{"compound": "Sr2ZnF6", "space_group": "Cmce", "system": "(010) surface, ending in F over Zn, from the bulk band edges", "method": "HSE", "ionization potential [eV]": 8.31}
{"compound": "defect chalcopyrite CdGa₂Te₄", "system": "(001) surface plane, a half layer of Ga termination above 2 Te, from the bulk band edges", "method": "r²SCAN+rVV10", "ionization potential [eV]": 5.30}
{"compound": "rhombohedral La₂MnNiO₆", "space_group": "R3̄, #148", "system": "(112̄0) surface plane, O termination above O and O, from the bulk band edges", "method": "HSE", "ionization potential [eV]": 6.57}
{"compound": "CaCu₂S₂ (calcium copper sulfide)", "space_group": "P3̄m1, #164", "system": "(0001) surface plane, Cu termination above S, from the bulk band edges", "method": "r²SCAN", "ionization potential [eV]": 4.70}
{"compound": "Rb₄P₂S₆·6H₂O", "space_group": "P2₁/c, #14", "system": "(100) surface plane, a half layer of H termination above H, O, H, O, H, a half layer of H and Rb, from the bulk band edges", "method": "r²SCAN", "ionization potential [eV]": 4.52}
{"compound": "Rb2TeSe2", "space_group": "Cmc21", "system": "(010) surface, ending in Rb over Rb and 2 Se, from the bulk band edges", "method": "HSE", "ionization potential [eV]": 3.52}
{"compound": "CuS₇SiY₃", "space_group": "P6₃, #173", "system": "(112̄0) surface plane, Y (out of YS) termination above Y, S (out of YS) and S, from the bulk band edges", "method": "HSE", "ionization potential [eV]": 4.70}
{"compound": "Nb₂RuPdSn₂ intermetallic", "space_group": "I4̄2d, #122", "system": "(001) surface plane, RuPd termination above Nb₂Sn₂, from the bulk band edges", "method": "HSE", "ionization potential [eV]": 4.51}
{"compound": "SnSO4", "space_group": "Pnma", "system": "(101) surface, ending in half a plane of Sn over 2 O, from the bulk band edges", "method": "HSE", "ionization potential [eV]": 7.10}
{"compound": "half-Heusler NiSbY", "system": "(111) surface plane, Sb termination above Ni, from the bulk band edges", "method": "r²SCAN", "ionization potential [eV]": 5.08}
{"compound": "ZnIn2SnAs4", "space_group": "I-42m", "system": "(110) surface, ending in ZnSnAs2 over As, from the bulk band edges", "method": "HSE", "ionization potential [eV]": 5.26}
{"compound": "Ca₂Pt₃O₈ (calcium platinum oxide)", "space_group": "R3̄m, #166", "system": "(0001) surface plane, Ca termination above 3 O, from the bulk band edges", "method": "HSE", "ionization potential [eV]": 4.08}
{"compound": "AlPSeZn", "space_group": "R3m, #160", "system": "(011̄8) surface plane, AlPSeZn termination above AlPSeZn, from the bulk band edges", "method": "HSE", "ionization potential [eV]": 6.37}
{"compound": "DyCl₃ (dysprosium chloride)", "space_group": "Cmcm, #63", "system": "(001) surface plane, Cl termination above DyCl, from the bulk band edges", "method": "r²SCAN+rVV10", "remark": "4f levels left out", "ionization potential [eV]": 8.11}
{"compound": "C₁₆H₂₀Cl₂FeMnN₆O₂", "space_group": "P1̄, #2", "system": "(101̄) surface plane, 3 H termination above H, from the bulk band edges", "method": "r²SCAN+rVV10", "ionization potential [eV]": 4.34}
{"compound": "rock-salt CdS", "space_group": "Fm3̄m, #225", "system": "(111) surface plane, a half layer of S termination above Cd, from the bulk band edges", "method": "r²SCAN", "ionization potential [eV]": 6.76, "experimental value": "CdS (P63mc): ionisation energy 7.21 eV"}
{"compound": "Zr₃TiO₈ (zirconium titanium oxide)", "space_group": "I4̄2m, #121", "system": "(112) surface plane, 2 O termination above O, from the bulk band edges", "method": "HSE", "ionization potential [eV]": 8.26}
{"compound": "HfZrS6", "space_group": "Pm", "system": "(001) surface, ending in 2 S over Hf, from the bulk band edges", "method": "HSE", "ionization potential [eV]": 6.74}
{"compound": "Cs₃NpO₄(OH)₂·3H₂O", "space_group": "C2/c, #15", "system": "(100) surface plane, a half layer of CsO termination above H, from the bulk band edges", "method": "r²SCAN", "ionization potential [eV]": 5.19}
{"compound": "CuF₁₂Sb₂", "space_group": "P1̄, #2", "system": "(001) surface plane, F termination above F and SbF, from the bulk band edges", "method": "HSE", "ionization potential [eV]": 11.44}
{"compound": "BaAgSF", "space_group": "P4/nmm", "system": "(101) surface, ending in Ba over AgF, from the bulk band edges", "method": "r²SCAN", "ionization potential [eV]": 3.08}
{"compound": "TlLuSe₂ (thallium lutetium selenide)", "space_group": "R3̄m, #166", "system": "(101̄4) surface plane, Se termination above TlLu, from the bulk band edges", "method": "r²SCAN+rVV10", "ionization potential [eV]": 4.16}
{"compound": "MgNbF₆ (magnesium niobium fluoride)", "space_group": "C2/m, #12", "system": "(021) surface plane, a half layer of F termination above a half layer of Mg, F, a half layer of F and Nb, from the bulk band edges", "method": "r²SCAN", "ionization potential [eV]": 5.47}
{"compound": "VF₄ (vanadium fluoride)", "space_group": "P2₁/c, #14", "system": "(201̄) surface plane, F termination above F, F, V and F, from the bulk band edges", "method": "r²SCAN+U+rVV10", "ionization potential [eV]": 8.95}
{"compound": "Sc₃GaO₆ (scandium gallium oxide)", "space_group": "R3̄, #148", "system": "(145̄0) surface plane, O termination above Sc₃O₅, from the bulk band edges", "method": "HSE", "ionization potential [eV]": 7.03}
{"compound": "HORb", "space_group": "Cmc2₁, #36", "system": "(110) surface plane, H termination above O, from the bulk band edges", "method": "r²SCAN", "ionization potential [eV]": 4.63}
{"compound": "CaBiO₃ (calcium bismuth oxide)", "space_group": "P2₁/c, #14", "system": "(001) surface plane, O termination above O and 2 Bi, from the bulk band edges", "method": "HSE", "ionization potential [eV]": 5.16}
{"compound": "Ba₃TiS₅ (barium titanium sulfide)", "space_group": "I4/mcm, #140", "system": "(110) surface plane, Ba₂S₂ termination above Ba, from the bulk band edges", "method": "r²SCAN+rVV10", "ionization potential [eV]": 4.73}
{"compound": "Sr3MoO6", "space_group": "P21/c", "system": "(001) surface, ending in O over O and SrMo, from the bulk band edges", "method": "r²SCAN", "ionization potential [eV]": 5.54}
{"compound": "AsBi₃Se₃", "space_group": "P2₁/m, #11", "system": "(101̄) surface plane, a half layer of Bi termination above Se, a half layer of As, a half layer of Bi and Bi, from the bulk band edges", "method": "r²SCAN+rVV10", "ionization potential [eV]": 4.33}
{"compound": "Hf(SeO3)2", "space_group": "P21/c", "system": "(10-2) surface, ending in half a plane of HfSe2 over O, from the bulk band edges", "method": "HSE", "ionization potential [eV]": 7.81}
{"compound": "CaLa₂PtO₆ (calcium lanthanum platinum oxide)", "space_group": "P2₁/c, #14", "system": "(001) surface plane, a half layer of La termination above O, from the bulk band edges", "method": "HSE", "ionization potential [eV]": 4.15}